formula; symmetry; case; method; calculated VBM–CBM gap [eV]
In3Ga4P7; No. 160; lattice parameters set to In3Ga4As7 values; HSE06; 0.98